First-principles data

ZnInAsSe [R3m] was studied in r²SCAN+rVV10, where its m_e* equals 0.08 m_0.
orthorhombic Lu5Y3O12 [I2_12_12_1] was studied in r2SCAN, where its m_e* equals 0.50 m_0.
Within r²SCAN+U+rVV10, YCrI6 [C2] is found to have a m_e* of 2.20 m_0.
Within r2SCAN, LiAgPtF6 [P-31c] is found to have a m_e* of 4.70 m_0.
Within r2SCAN, NaIrCdH6 [F-43m] is found to have a m_e* of 0.59 m_0.
Within r²SCAN+rVV10, Cs2Li2NpSe4 [C2/m] is found to have a m_e* of 7.20 m_0.
tetragonal CuHg2AlS4 [I-4] was studied in r2SCAN, where its m_e* equals 0.13 m_0.
Within r2SCAN, cubic perovskite RbPaO3 is found to have a m_e* of 13.00 m_0.
Within r²SCAN+U+rVV10, monoclinic NaTlCoCl4 [P2_1/m] is found to have a m_e* of 23.00 m_0.
Within r²SCAN+rVV10, trigonal Sr2Bi2Te5 [P-3m1] is found to have a m_e* of 0.26 m_0.
Within r²SCAN+rVV10, monoclinic K3La2ErSe6 [C2/m] is found to have a m_e* of 0.63 m_0.
Within r²SCAN+U, monoclinic CaAc2VO6 [P2_1/c] is found to have a m_e* of 3.10 m_0.
triclinic Nd2Mn3Sb4S12 [P-1] was studied in r2SCAN, where its m_e* equals 0.63 m_0.
monoclinic Na3UPu2S6 [C2/m] was studied in r2SCAN, where its m_e* equals 6.00 m_0.
CsAgCaBr4 [P21/m] was studied in r²SCAN+rVV10, where its m_e* equals 0.40 m_0.
Within r2SCAN, monoclinic Eu(OH)Br [C2/m] is found to have a m_e* of 0.38 m_0.